Formula & Space group & System & Functional & Remark & Result \\
\hline
low quartz (silicon dioxide) & - & B_{Si}-Ge_{Si} associate, charge -1, atom: Ge with 4 O at 1.71 to 1.76 Å, part of the defect & r²SCAN ΔSCF & such values missed their lab check & Ge 2p core-level binding energy shift relative to substitutional Ge on the Si site in charge state 0 -1.24 eV; initial-state contribution to the Ge 2p core-level shift relative to substitutional Ge on the Si site in charge state 0 -1.20 eV; final-state component of the Ge 2p CLS (vs. Ge_Si with q = 0) -0.04 eV \\
alpha-aluminium oxide & - & C_{O}-N_{O} associate, charge +1, spin 1, about C1 symmetry, nucleus: Al with 5 O at 1.85 to 2.02 Å and 1 N at 2.05 Å, 2.71 Å from the atom with the most spin & PBEsol on HSE06 geometries & the ground state is unsure; the isotropic part lacks core polarization & ²⁷Al isotropic hyperfine coupling constant 28.9 MHz; ²⁷Al anisotropic hyperfine constant b (A∥ = a + 2b) 2.55 MHz \\
gaseous WH4 & - & name: tungsten tetrahydride & ωB97M-V//ωB97X-D3(BJ) & - & energy of the relaxed cation relative to the cation at the neutral geometry -0.06 eV; anion energy change on optimisation from the neutral molecule's geometry -0.34 eV \\
pristine Ru(0001) & - & surface Ru atom (bonded to 9 Ru, and to N of the adsorbate; 0.1 Å above the adsorbate-free surface's top heavy atom) beside the adsorbed product of the step NH3 → NH2* + H* (NH3 dissociates at a bond to H), coverage 0.99 × 10¹⁴ cm⁻² & RPBE ΔSCF on r²SCAN+rVV10 geometries & the product may have lower forms & Fermi-referenced Ru 3d5/2 XPS binding energy calibrated to a single measured peak 279.87 eV; Ru 3d5/2 core-level shift with respect to the substrate line -0.13 eV \\
the aqueous equilibrium [In(H2O)6]³⁺ + NCS⁻ ⇌ [In(NCS)(H2O)5]²⁺ + H2O & - & ligand, in any protonation state: thiocyanate & r²SCAN-D4/SMD//B3LYP-D4 with no outer waters & the same calculation in ωB97M-V/SMD missed its lab check; the method's mean absolute error on like measurements is 8.8 log units & base-10 logarithm of the binding constant K at 25 °C 10.0 \\
low-density amorphous InGaZnO4 (5.53 g/cm³) & - & Ga atom (bonded to 4 O; 3.95 Å from the defect) at interstitial H (charge -1; as a hydroxyl; nearest metals Ga at 2.4 Å, In at 2.6 Å, In at 2.7 Å, Ga at 2.7 Å and Ga at 2.9 Å) & r²SCAN & such values missed their lab check; a learned potential made the glass; metals trap two of the electrons, and in HSE06 such forms are almost never as stable as charge +1 & quadrupole interaction constant C_Q of the ⁷¹Ga nucleus -19.4 MHz; asymmetry parameter η of the electric field gradient tensor 0.23 \\
freestanding HfO2 membrane with (101) faces and 8 cation layers, derived from the polar oIII polymorph (Pca2_1) & - & polar axis along c, under -1.5% biaxial strain, clean surfaces labeled by the as-cut polarization & r²SCAN+rVV10 & not checked against measurements; the film left that phase as it relaxed, and what it became depends on the search & layer-averaged bond length for cation layer 1 (layer 1 at the positive polar face) 2.058 Å; layer-averaged bond length for cation layer 2 (layer 1 at the positive polar face) 2.093 Å; layer-averaged bond length for cation layer 3 (layer 1 at the positive polar face) 2.104 Å; layer-averaged bond length for cation layer 4 (layer 1 at the positive polar face) 2.093 Å; layer-averaged bond length for cation layer 5 (layer 1 at the positive polar face) 2.092 Å; layer-averaged bond length for cation layer 6 (layer 1 at the positive polar face) 2.105 Å \\
parallel bilayer of CdI2-type CaCl2 on InSe midway between AbbA BcA and AbbA CaB stacking & - & stacking listed bottom to top, anions in uppercase, layers strained to a common in-plane lattice constant & optB86b-vdW & not checked against measurements; sensitive to the choice of valence shells & total energy with respect to AbbA BcA stacking 13.75 meV per unit cell; distance from the top atomic plane of the lower layer to the bottom atomic plane of the upper layer 3.181 Å \\
lone Mo ad-atom on Cu(100) & - & prior to any reaction with the substrate & r²SCAN+rVV10 & this method missed its lab check & adatom binding energy E_b, free-atom reference (positive = bound) 2.67 eV \\
freestanding ZrO2 membrane with (010) faces and 6 cation layers, derived from the polar oIII polymorph (Pca2_1) & - & c-axis polarization, 1 H2O added to each side of the slab, in-plane cell area 27 Å² & r²SCAN+rVV10 & not checked against measurements & mean Bader charge of the cations in cation layer 1, counted inward from the surface and averaged over the two faces 2.64 e; mean Bader charge of the cations in cation layer 2, counted inward from the surface and averaged over the two faces 2.67 e; mean Bader charge of the cations in cation layer 3, counted inward from the surface and averaged over the two faces 2.68 e \\
vitreous Si2N2O & - & reaction Si-N + H2O → Si-OH + H-N of one molecule with one Si-N bond, mean of representative bonds, n = 3 & r²SCAN on r²SCAN+rVV10 geometries & the same calculation in r2SCAN+rVV10 missed its lab check on reaction energies; a learned potential made the glass; at some sites the attacked bond doesn't fully break & energy of reaction from the separated gas molecule and glass, negative when energetically favored 1.07 eV \\
Al-substituting Si at the [001] symmetric tilt Σ5 (310) grain boundary in CsCl-type IrAl & - & segregation site: most compressed Al, boundary area per solute atom = 0.85 nm² & r²SCAN & not checked against measurements & E_seg vs. substitutional solute in bulk IrAl (E_seg < 0: segregation favored) -0.80 eV \\
the reaction RhH(CO)3* → Rh(CO)3* + H* on Rh(111) & - & - & RPBE//rev-vdW-DF2 & this method puts whole depositions too far uphill & ΔE of reaction with adsorbates at infinite separation -0.14 eV \\
Ti3P & P42/n & - & optB88-vdW//rev-vdW-DF2 & not checked against measurements & E_f (from solid Ti and black phosphorus) -0.86 eV atom⁻¹ \\
4H-SiC(0001), with one H on each top Si atom, after adsorbing 12.2 H per nm² & - & A = 0.98 nm² per surface cell & rev-vdW-DF2//r²SCAN+rVV10 & a rebuilt layer, which a real surface needn't reach; on the hexagonally stacked one of this polytype's two terraces; r2SCAN+rVV10 missed its lab check on level shifts & modification-induced vacuum level shift, measured against the potential deep inside the slab -0.33 eV \\
TaCl5 adsorbed on the Mo(110)(2×1)-O surface with O in threefold hollows at 1/2 ML & - & coverage 0.89 per nm², reacted: split into TaCl4 (on Mo and O) and Cl (on Mo), 1 Ta-Cl bond opened & vdW-DF2 & not checked against measurements; other products may be lower & reactive adsorption energy from the gas (negative if exothermic) -1.87 eV \\
isolated Cl adatom on clean β-Mo2N(001) & - & - & transition-state theory on RPBE with rev-vdW-DF2's prefactor & the same calculation in r2SCAN+rVV10 missed its lab check on barriers & jump rate per path in the next-easiest direction after the easiest at 25 °C 7.8e+09 s⁻¹; jump rate per path in the next-easiest direction after the easiest at 100 °C 2.3e+10 s⁻¹; jump rate per path in the next-easiest direction after the easiest at 250 °C 8e+10 s⁻¹ \\
reaction IrCl(CO)3(g) + 1/4 [AlH(CH3)2]2(g) → Ir(s) + 1/2 Al(CH3)Cl2(g) + 3 CO(g) + 1/2 CH4(g) & - & - & r²SCAN+rVV10//rev-vdW-DF2 & this method missed its lab check, putting depositions too far uphill & electronic contribution to the reaction energy 0.71 eV; reaction free energy at 200 °C with each gas at 1 bar -1.18 eV; reaction free energy at 300 °C with each gas at 1 bar -1.55 eV; reaction free energy at 400 °C with each gas at 1 bar -1.91 eV \\
thiophene adsorbed on bare C54-TiSi2(001) & - & coverage 0.64 per nm², intact & optB88-vdW & the thin slab distorts; the surface is metastable, as it has a lower form & closest bonding distance of adsorbate S to surface Ti 2.66 Å \\
bare Si(001)-2×1 & - & band of the antisymmetric N-H stretch of NH2 bonded to Si (one mode per cell) at the reacting site after the step NH3(g) → NH2* + H* (at the two atoms of one dimer (bare Si and bare Si)), A_cell = 2.4 nm² & rev-vdW-DF2 & not checked against measurements; the product may have lower forms & per-cell infrared absorption intensity for light polarized normal to the surface 0.0 km/mol \\
an O vacancy with added F near the interface of amorphous Al2O3 on amorphous In3GaZn2O8 & - & 0.4 Å into the amorphous Al2O3 from interface 2 & HSE & one site in one model; a nearby site is lower; a lower state of another sort isn't counted; includes a wider rearrangement of the stack; a lower structure may be missing; not checked against measurements & ΔE_pass relative to F2 molecules, E_F at mid-gap of a-In3GaZn2O8 (negative = exothermic) -3.32 eV; reaction energy of passivation by HF with release of 1/2 H2, Fermi level at midgap of amorphous In3GaZn2O8 (negative = exothermic) -0.42 eV \\
Te-doped GaAs (F-43m, 3.4×10²⁰ cm⁻³, 1.56% of As sites substituted) & - & periodically repeated neutral dopants, lattice constants fixed at the undoped r2SCAN values, no SOC & r²SCAN & the same calculation in HSE06 missed its lab check; the sampled k-points may miss some valleys & E_F relative to the VB edge 1.550 eV; absorption-edge blueshift 0.667 eV; electron optical mass 0.177 m_0; unscreened free-carrier plasma energy 1.64 eV \\
gas-phase reaction ZrCl4 + N2H4 → Zr(NH2NH)Cl3 + HCl & - & - & transition-state theory with Eckart tunneling on r²SCAN-D4//ωB97X-D3(BJ) & the same calculation in ωB97M-V missed its lab check on rates & log10 rate constant (cm3 molecule-1 s-1, 100 °C, high-P limit) -16.2; log10 rate constant (cm3 molecule-1 s-1, 200 °C, high-P limit) -15.5; log10 rate constant (cm3 molecule-1 s-1, 300 °C, high-P limit) -15.1; log10 rate constant (cm3 molecule-1 s-1, 400 °C, high-P limit) -14.7 \\
missing O atom near the interface of amorphous HfO2 with amorphous InGaZn4O7 & - & site in the amorphous InGaZn4O7 film, 6.6 Å off interface 2, bonds to 1 gallium, 1 indium and 2 zinc & r²SCAN & one site in one model; shallow levels aren't counted; a lower structure may be missing & stable charge state across the a-InGaZn4O7 band gap 2 e \\